optB88-vdW run on RuAg4 in R-3m finished: near-Fermi-level density of states (DOS, window half-width ≈ 0.2 eV) = 0.700 states/eV per atom, spin polarisation of the electronic states near the Fermi level = -0.55 %, largest local magnetic moment (spin contribution) = 0.829 μB
DFT (PBEsol) run on TiAuZnSi in Pmmm, no. 47 finished: near-Fermi-level density of states (DOS, window half-width ≈ 0.2 eV) = 0.394 states/eV per atom, mean Fermi velocity ⟨vF⟩ = 5.119 10⁵ m/s, Hill shear modulus = 60.29 GPa, VRH-averaged elastic modulus E = 158.8 GPa, ν (Hill average) = 0.317, longitudinal sound speed in the polycrystalline material = 4.884 km s⁻¹
SCAN+rVV10 run on ZrAuGa in P63mc, no. 186 finished: near-Fermi-level density of states (DOS, window half-width ≈ 0.2 eV) = 0.270 states/eV per atom, ΔE (vs. F-43m phase) = -30.76 meV per atom
DFT (r2SCAN) run on ZrIrCoAl in F-43m, no. 216, (001) biaxial strain, ε∥ = +2.4%, ε⊥ = 0 finished: near-Fermi-level density of states (DOS, window half-width ≈ 0.2 eV) = 0.275 states/eV per atom, mean Fermi velocity ⟨vF⟩ = 4.749 10⁵ m/s, spin polarisation of the electronic states near the Fermi level = 99.35 %, largest local magnetic moment (spin contribution) = 1.384 μB, energy difference ΔE with respect to the unstrained lattice = 21.50 meV per atom, mean in-plane normal stress in the tension-positive convention = 8.937 GPa
r²SCAN+rVV10 run on Ru3Rh2Ag in P3m1 finished: near-Fermi-level density of states (DOS, window half-width ≈ 0.2 eV) = 1.039 states/eV per atom
r²SCAN+rVV10 run on NbMoSe2Te2 in P3m1, no. 156 (remark: doubtful: two programs disagree under rVV10) finished: near-Fermi-level density of states (DOS, window half-width ≈ 0.2 eV) = 0.184 states/eV per atom
TASK run on AgZnBiO4 in I-4 finished: near-Fermi-level density of states (DOS, window half-width ≈ 0.2 eV) = 0.257 states/eV per atom
DFT (PBEsol) run on ordered Sn0.5Si0.5P in I-42d, no. 122 finished: near-Fermi-level density of states (DOS, window half-width ≈ 0.2 eV) = 0.120 states/eV per atom
TM run on MgSc2Co2 in Immm, no. 71, pressurized to 1.5 GPa finished: near-Fermi-level density of states (DOS, window half-width ≈ 0.2 eV) = 0.668 states/eV per atom
PBEsol+SOC run on Al4PtNi in Cmmm, no. 65 finished: near-Fermi-level density of states (DOS, window half-width ≈ 0.2 eV) = 0.368 states/eV per atom
DFT (r2SCAN) run on hexagonal Mn3Ge in P63/mmc, no. 194 finished: near-Fermi-level density of states (DOS, window half-width ≈ 0.2 eV) = 0.725 states/eV per atom, spin polarisation of the electronic states near the Fermi level = -26.11 %, largest local magnetic moment (spin contribution) = 3.565 μB; vs experiment: ordered moment = 2.4 μB (D0_19, for Mn, 77 K, composition Mn3.4Ge)
LDA (VWN) run on MgZrRu4 in F-43m, no. 216, biaxial ε∥ = +3%, (001) plane finished: near-Fermi-level density of states (DOS, window half-width ≈ 0.2 eV) = 1.141 states/eV per atom
hybrid DFT (HSE06) run on Sc4As3S in Cmmm, no. 65 finished: near-Fermi-level density of states (DOS, window half-width ≈ 0.2 eV) = 0.206 states/eV per atom, Hill shear modulus = 66.25 GPa, VRH-averaged elastic modulus E = 161.6 GPa, ν (Hill average) = 0.219, longitudinal sound speed in the polycrystalline material = 6.328 km s⁻¹, aggregate shear-wave velocity VS = 3.795 km s⁻¹
SCAN+rVV10 run on Ti2MoGa in P4/mmm, no. 123, constrained to the Ti2MoAl lattice finished: near-Fermi-level density of states (DOS, window half-width ≈ 0.2 eV) = 0.649 states/eV per atom, mean Fermi velocity ⟨vF⟩ = 3.690 10⁵ m/s
DFT (r2SCAN) run on TiVW in I4mm, no. 107 finished: near-Fermi-level density of states (DOS, window half-width ≈ 0.2 eV) = 1.399 states/eV per atom, mean Fermi velocity ⟨vF⟩ = 3.181 10⁵ m/s
vdW-DF3-opt2 run on LaPd2GeSi in I4mm, no. 107 finished: near-Fermi-level density of states (DOS, window half-width ≈ 0.2 eV) = 0.533 states/eV per atom
HISS run on Ni2AuGa in P4/mmm, no. 123 finished: near-Fermi-level density of states (DOS, window half-width ≈ 0.2 eV) = 0.159 states/eV per atom, mean Fermi velocity ⟨vF⟩ = 5.448 10⁵ m/s
r²SCAN+D3(BJ) run on orthorhombic copper germanium selenide in Imm2, no. 44 finished: near-Fermi-level density of states (DOS, window half-width ≈ 0.2 eV) = 0.126 states/eV per atom
DFT (r2SCAN) run on LaZnAsN in R3m, no. 160 finished: near-Fermi-level density of states (DOS, window half-width ≈ 0.2 eV) = 0.811 states/eV per atom, mean Fermi velocity ⟨vF⟩ = 2.660 10⁵ m/s, free-carrier plasma energy averaged over all directions = 3.259 eV, ab-plane unscreened plasma frequency = 3.547 eV, ħω_p,c = 2.590 eV, (ρλ)_avg over directions = 17.39 10⁻¹⁶ Ω m²
DFT (PBEsol) run on Fe3Ga in Immm, no. 71, ε = +2% along [010], all other strain components zero finished: near-Fermi-level density of states (DOS, window half-width ≈ 0.2 eV) = 0.737 states/eV per atom, mean Fermi velocity ⟨vF⟩ = 3.042 10⁵ m/s, spin polarisation of the electronic states near the Fermi level = -24.50 %, largest local magnetic moment (spin contribution) = 2.306 μB, energy difference ΔE with respect to the unstrained lattice = 3.895 meV per atom, stress along the uniaxial loading direction (positive for tension) = 5.495 GPa; vs experiment: unstrained Fe3Ga (Fm-3m): ordered moment = 1.5 μB (for Fe, 298 K, site A)
DFT (r2SCAN) run on NbZrAg in I4mm, no. 107 finished: near-Fermi-level density of states (DOS, window half-width ≈ 0.2 eV) = 0.782 states/eV per atom, mean Fermi velocity ⟨vF⟩ = 3.673 10⁵ m/s, free-carrier plasma energy averaged over all directions = 4.704 eV, ab-plane unscreened plasma frequency = 4.624 eV, ħω_p,c = 4.859 eV, (ρλ)_avg over directions = 11.79 10⁻¹⁶ Ω m²
hybrid DFT (HSE06) run on PdAgO2 in Pmmm, +2% biaxial strain in the (001) plane, other dimensions held finished: near-Fermi-level density of states (DOS, window half-width ≈ 0.2 eV) = 0.220 states/eV per atom, mean Fermi velocity ⟨vF⟩ = 4.841 10⁵ m/s, energy difference ΔE with respect to the unstrained lattice = 9.121 meV per atom, mean in-plane normal stress in the tension-positive convention = 5.140 GPa
MS-B86bl run on NbNi2Al in P4/mmm, no. 123, constrained to the NbPd2Al lattice finished: near-Fermi-level density of states (DOS, window half-width ≈ 0.2 eV) = 0.861 states/eV per atom, mean Fermi velocity ⟨vF⟩ = 3.572 10⁵ m/s
optB86b-vdW run on CaZn2Si in R-3m, no. 166 finished: near-Fermi-level density of states (DOS, window half-width ≈ 0.2 eV) = 0.454 states/eV per atom, mean Fermi velocity ⟨vF⟩ = 6.358 10⁵ m/s
hybrid DFT (HSE06) run on SrIrGe2 in R-3m finished: near-Fermi-level density of states (DOS, window half-width ≈ 0.2 eV) = 0.459 states/eV per atom, mean Fermi velocity ⟨vF⟩ = 4.911 10⁵ m/s
r²SCAN+SOC run on ZrAg2Ga in I4/mmm, no. 139 finished: near-Fermi-level density of states (DOS, window half-width ≈ 0.2 eV) = 0.494 states/eV per atom, mean Fermi velocity ⟨vF⟩ = 4.709 10⁵ m/s
AM05 run on TiTaNi in Fmmm finished: near-Fermi-level density of states (DOS, window half-width ≈ 0.2 eV) = 1.065 states/eV per atom
DFT (r2SCAN) run on Ti5Mo in P4/mmm, no. 123 finished: near-Fermi-level density of states (DOS, window half-width ≈ 0.2 eV) = 1.780 states/eV per atom, free-carrier plasma energy averaged over all directions = 4.862 eV, ab-plane unscreened plasma frequency = 5.540 eV, ħω_p,c = 3.088 eV, (ρλ)_avg over directions = 6.498 10⁻¹⁶ Ω m², (ρλ)_ab = 4.993 10⁻¹⁶ Ω m²
BEEF-vdW run on Y4AsP2Se in P2/m, no. 10, biaxial ε∥ = +0.75%, (001) plane finished: near-Fermi-level density of states (DOS, window half-width ≈ 0.2 eV) = 0.230 states/eV per atom, energy difference ΔE with respect to the unstrained lattice = 1.209 meV per atom, mean in-plane normal stress in the tension-positive convention = 1.113 GPa
DFT (PBEsol) run on ZrSnSi2CGe3 in Cm, no. 8 finished: near-Fermi-level density of states (DOS, window half-width ≈ 0.2 eV) = 0.257 states/eV per atom, Hill shear modulus = 39.06 GPa, VRH-averaged elastic modulus E = 100.9 GPa, ν (Hill average) = 0.292, longitudinal sound speed in the polycrystalline material = 5.045 km s⁻¹, aggregate shear-wave velocity VS = 2.736 km s⁻¹
rVV10 run on VN2S6 in R3, +1.5% biaxial strain in the (0001) plane finished: near-Fermi-level density of states (DOS, window half-width ≈ 0.2 eV) = 0.422 states/eV per atom, energy difference ΔE with respect to the unstrained lattice = 3.308 meV per atom, mean in-plane normal stress in the tension-positive convention = 1.988 GPa
BLYP run on SrAg2SnSi in I4mm, no. 107 finished: near-Fermi-level density of states (DOS, window half-width ≈ 0.2 eV) = 0.363 states/eV per atom